the gas-phase reaction Ti(NH2)(NMe2)3 → Ti(NH2)(NMe2)2 + NMe2 was studied in a collision-limit estimate on ωB97M(2)//PBE0-D3(BJ) (remark: not checked against measurements), where its upper bound on log10(k∞/s⁻¹) at 200 °C equals -17.1, its upper bound on log10(k∞/s⁻¹) at 300 °C equals -10.7 and its upper bound on log10(k∞/s⁻¹) at 400 °C equals -6.2.
Within a collision-limit estimate on ωB97M(2)//PBE0-D3(BJ), the gas-phase reaction SiCl2(NH2)2 → SiCl(NH2)2 + Cl (remark: not checked against measurements) is found to have an upper bound on log10(k∞/s⁻¹) at 200 °C of -35.9, an upper bound on log10(k∞/s⁻¹) at 300 °C of -26.6 and an upper bound on log10(k∞/s⁻¹) at 400 °C of -20.1.
Within a collision-limit estimate on ωB97M(2)//PBE0-D3(BJ), the gas-phase reaction La(OSiMe3)3 → La(OSiMe3)2 + OSiMe3 (remark: not checked against measurements) is found to have an upper bound on log10(k∞/s⁻¹) at 200 °C of -37.8, an upper bound on log10(k∞/s⁻¹) at 300 °C of -27.7 and an upper bound on log10(k∞/s⁻¹) at 400 °C of -20.5.
the gas-phase reaction As(vinyl)3 → As(vinyl)2 + vinyl was studied in a collision-limit estimate on ωB97M(2)//PBE0-D3(BJ) (remark: not checked against measurements), where its upper bound on log10(k∞/s⁻¹) at 200 °C equals -13.1, its upper bound on log10(k∞/s⁻¹) at 300 °C equals -7.5 and its upper bound on log10(k∞/s⁻¹) at 400 °C equals -3.6.
Within a collision-limit estimate on PBE0-D3(BJ), the gas-phase reaction Te(tBu)Cl → TeCl + tBu (remark: not checked against measurements; spin-orbit coupling is treated only roughly) is found to have an upper bound on log10(k∞/s⁻¹) at 200 °C of -2.2, an upper bound on log10(k∞/s⁻¹) at 300 °C of 1.5 and an upper bound on log10(k∞/s⁻¹) at 400 °C of 4.1.
the gas-phase reaction FeCpEt(CO)2 → FeCp(CO)2 + Et was studied in a collision-limit estimate on CCSD(T)//PBE0-D3(BJ) (remark: not checked against measurements; a large T1 diagnostic), where its upper bound on log10(k∞/s⁻¹) at 200 °C equals -1.6, its upper bound on log10(k∞/s⁻¹) at 300 °C equals 2.2 and its upper bound on log10(k∞/s⁻¹) at 400 °C equals 4.9.
the gas-phase reaction Ga(CH2SiMe3)Cl2 → GaCl2 + CH2SiMe3 was studied in a collision-limit estimate on CCSD(T)//PBE0-D3(BJ) (remark: not checked against measurements), where its upper bound on log10(k∞/s⁻¹) at 200 °C equals -16.7, its upper bound on log10(k∞/s⁻¹) at 300 °C equals -10.3 and its upper bound on log10(k∞/s⁻¹) at 400 °C equals -5.8.
Within a collision-limit estimate on ωB97M(2)//PBE0-D3(BJ), the gas-phase reaction AsBr → As + Br (remark: not checked against measurements) is found to have an upper bound on log10(k∞/s⁻¹) at 200 °C of -13.3, an upper bound on log10(k∞/s⁻¹) at 300 °C of -8.4 and an upper bound on log10(k∞/s⁻¹) at 400 °C of -5.0.
Within a collision-limit estimate on ωB97M-V//PBE0-D3(BJ), the gas-phase reaction Co(acac)(CO)2 → Co(acac)(CO) + CO (acac: acetylacetonato) (remark: not checked against measurements; a ground state's spin is unsure) is found to have an upper bound on log10(k∞/s⁻¹) at 200 °C of 9.2, an upper bound on log10(k∞/s⁻¹) at 300 °C of 10.6 and an upper bound on log10(k∞/s⁻¹) at 400 °C of 11.6.
Within a collision-limit estimate on CCSD(T)//PBE0-D3(BJ), the gas-phase reaction GeEt3 → GeEt2 + Et (remark: not checked against measurements) is found to have an upper bound on log10(k∞/s⁻¹) at 200 °C of -1.2, an upper bound on log10(k∞/s⁻¹) at 300 °C of 2.5 and an upper bound on log10(k∞/s⁻¹) at 400 °C of 5.0.
Within a collision-limit estimate on r²SCAN-D4//PBE0-D3(BJ), the gas-phase reaction Si(NMe2)3(OSiH3) → Si(NMe2)2(OSiH3) + NMe2 (remark: not checked against measurements) is found to have an upper bound on log10(k∞/s⁻¹) at 200 °C of -21.6, an upper bound on log10(k∞/s⁻¹) at 300 °C of -14.3 and an upper bound on log10(k∞/s⁻¹) at 400 °C of -9.2.
the gas-phase reaction Ti(NCO)4 → Ti(NCO)3 + NCO was studied in a collision-limit estimate on ωB97M(2)//PBE0-D3(BJ) (remark: not checked against measurements), where its upper bound on log10(k∞/s⁻¹) at 200 °C equals -25.2, its upper bound on log10(k∞/s⁻¹) at 300 °C equals -17.4 and its upper bound on log10(k∞/s⁻¹) at 400 °C equals -11.9.
the gas-phase reaction MoCpH(CO)3 → MoCpH(CO)2 + CO was studied in a collision-limit estimate on ωB97M-V//PBE0-D3(BJ) (remark: not checked against measurements; a ground state's spin is unsure), where its upper bound on log10(k∞/s⁻¹) at 200 °C equals -4.4, its upper bound on log10(k∞/s⁻¹) at 300 °C equals -0.6 and its upper bound on log10(k∞/s⁻¹) at 400 °C equals 2.1.
the gas-phase reaction Ni(mmp)2 → Ni(mmp) + mmp (mmp: 1-methoxy-2-methyl-2-propoxo) was studied in a collision-limit estimate on ωB97M-V//PBE0-D3(BJ) (remark: not checked against measurements), where its upper bound on log10(k∞/s⁻¹) at 200 °C equals -24.8, its upper bound on log10(k∞/s⁻¹) at 300 °C equals -16.8 and its upper bound on log10(k∞/s⁻¹) at 400 °C equals -11.1.
the gas-phase reaction SbI3 → SbI2 + I was studied in a collision-limit estimate on ωB97M-V//PBE0-D3(BJ) (remark: not checked against measurements), where its upper bound on log10(k∞/s⁻¹) at 200 °C equals -3.3, its upper bound on log10(k∞/s⁻¹) at 300 °C equals 0.3 and its upper bound on log10(k∞/s⁻¹) at 400 °C equals 2.8.
the gas-phase reaction As(SiH3)Cl2 → AsCl2 + SiH3 was studied in a collision-limit estimate on PBE0-D3(BJ) (remark: not checked against measurements), where its upper bound on log10(k∞/s⁻¹) at 200 °C equals -7.4, its upper bound on log10(k∞/s⁻¹) at 300 °C equals -3.0 and its upper bound on log10(k∞/s⁻¹) at 400 °C equals 0.1.
the gas-phase reaction WEt5 → WEt4 + Et was studied in a collision-limit estimate on PBE0-D3(BJ) (remark: not checked against measurements), where its upper bound on log10(k∞/s⁻¹) at 200 °C equals 4.2, its upper bound on log10(k∞/s⁻¹) at 300 °C equals 6.9 and its upper bound on log10(k∞/s⁻¹) at 400 °C equals 8.9.
the gas-phase reaction SbMe2(NiPr2) → SbMe2 + NiPr2 was studied in a collision-limit estimate on ωB97M(2)//PBE0-D3(BJ) (remark: not checked against measurements), where its upper bound on log10(k∞/s⁻¹) at 200 °C equals -4.8, its upper bound on log10(k∞/s⁻¹) at 300 °C equals -0.5 and its upper bound on log10(k∞/s⁻¹) at 400 °C equals 2.5.
Within a collision-limit estimate on r²SCAN-D4//PBE0-D3(BJ), the gas-phase reaction WCl2(NMe2)4 → WCl2(NMe2)3 + NMe2 (remark: not checked against measurements) is found to have an upper bound on log10(k∞/s⁻¹) at 200 °C of -0.8, an upper bound on log10(k∞/s⁻¹) at 300 °C of 2.8 and an upper bound on log10(k∞/s⁻¹) at 400 °C of 5.3.
Within a collision-limit estimate on ωB97M(2)//PBE0-D3(BJ), the gas-phase reaction Mo(CO)5(NCMe) → Mo(CO)4(NCMe) + CO (NCMe: acetonitrile) (remark: not checked against measurements) is found to have an upper bound on log10(k∞/s⁻¹) at 200 °C of 1.7, an upper bound on log10(k∞/s⁻¹) at 300 °C of 4.7 and an upper bound on log10(k∞/s⁻¹) at 400 °C of 6.8.
the gas-phase reaction SiCl2(PH3) → SiCl2 + PH3 was studied in a collision-limit estimate on CCSD(T)//PBE0-D3(BJ) (remark: not checked against measurements; at the collision or kT/h limit), where its upper bound on log10(k∞/s⁻¹) at 200 °C equals 13.0, its upper bound on log10(k∞/s⁻¹) at 300 °C equals 13.1 and its upper bound on log10(k∞/s⁻¹) at 400 °C equals 13.1.
the gas-phase reaction [GaFCl2]2 → 2 GaFCl2 was studied in a collision-limit estimate on ωB97M(2)//PBE0-D3(BJ) (remark: not checked against measurements), where its upper bound on log10(k∞/s⁻¹) at 200 °C equals 2.1, its upper bound on log10(k∞/s⁻¹) at 300 °C equals 5.1 and its upper bound on log10(k∞/s⁻¹) at 400 °C equals 7.3.
Within a collision-limit estimate on ωB97M-V//PBE0-D3(BJ), the gas-phase reaction BiMe2(SiMe3) → BiMe2 + SiMe3 (remark: not checked against measurements) is found to have an upper bound on log10(k∞/s⁻¹) at 200 °C of -6.6, an upper bound on log10(k∞/s⁻¹) at 300 °C of -2.2 and an upper bound on log10(k∞/s⁻¹) at 400 °C of 0.9.
Within a collision-limit estimate on ωB97M(2)//PBE0-D3(BJ), the gas-phase reaction [ZrH4]2 → 2 ZrH4 (remark: not checked against measurements) is found to have an upper bound on log10(k∞/s⁻¹) at 200 °C of -4.0, an upper bound on log10(k∞/s⁻¹) at 300 °C of -0.4 and an upper bound on log10(k∞/s⁻¹) at 400 °C of 2.0.
Within a collision-limit estimate on ωB97M-V//PBE0-D3(BJ), the gas-phase reaction TeHMe → TeH + Me (remark: not checked against measurements; spin-orbit coupling is treated only roughly) is found to have an upper bound on log10(k∞/s⁻¹) at 200 °C of -7.1, an upper bound on log10(k∞/s⁻¹) at 300 °C of -3.0 and an upper bound on log10(k∞/s⁻¹) at 400 °C of 0.0.
Within a collision-limit estimate on PBE0-D3(BJ), the gas-phase reaction TiEt3 → TiEt2 + Et (remark: not checked against measurements) is found to have an upper bound on log10(k∞/s⁻¹) at 200 °C of -7.4, an upper bound on log10(k∞/s⁻¹) at 300 °C of -2.8 and an upper bound on log10(k∞/s⁻¹) at 400 °C of 0.4.
the gas-phase reaction ReF5 → ReF4 + F was studied in a collision-limit estimate on CCSD(T)//PBE0-D3(BJ) (remark: not checked against measurements), where its upper bound on log10(k∞/s⁻¹) at 200 °C equals -24.9, its upper bound on log10(k∞/s⁻¹) at 300 °C equals -17.6 and its upper bound on log10(k∞/s⁻¹) at 400 °C equals -12.5.
the gas-phase reaction SnHI3 → SnI3 + H was studied in a collision-limit estimate on r²SCAN-D4//PBE0-D3(BJ) (remark: not checked against measurements), where its upper bound on log10(k∞/s⁻¹) at 200 °C equals -10.4, its upper bound on log10(k∞/s⁻¹) at 300 °C equals -5.7 and its upper bound on log10(k∞/s⁻¹) at 400 °C equals -2.4.
the gas-phase reaction InMe2(OtBu) → InMe(OtBu) + Me was studied in a collision-limit estimate on PBE0-D3(BJ) (remark: not checked against measurements), where its upper bound on log10(k∞/s⁻¹) at 200 °C equals -9.2, its upper bound on log10(k∞/s⁻¹) at 300 °C equals -4.4 and its upper bound on log10(k∞/s⁻¹) at 400 °C equals -1.1.
Within a collision-limit estimate on CCSD(T)//PBE0-D3(BJ), the gas-phase reaction GeCl3(OMe) → GeCl2(OMe) + Cl (remark: not checked against measurements) is found to have an upper bound on log10(k∞/s⁻¹) at 200 °C of -24.6, an upper bound on log10(k∞/s⁻¹) at 300 °C of -17.3 and an upper bound on log10(k∞/s⁻¹) at 400 °C of -12.1.
Within a collision-limit estimate on PBE0-D3(BJ), the gas-phase reaction Ge(NMe2)2 → Ge(NMe2) + NMe2 (remark: not checked against measurements) is found to have an upper bound on log10(k∞/s⁻¹) at 200 °C of -10.4, an upper bound on log10(k∞/s⁻¹) at 300 °C of -5.2 and an upper bound on log10(k∞/s⁻¹) at 400 °C of -1.6.
Within a collision-limit estimate on PBE0-D3(BJ), the gas-phase reaction AuCl(OH2) → AuCl + H2O (remark: not checked against measurements) is found to have an upper bound on log10(k∞/s⁻¹) at 200 °C of 4.6, an upper bound on log10(k∞/s⁻¹) at 300 °C of 6.7 and an upper bound on log10(k∞/s⁻¹) at 400 °C of 8.1.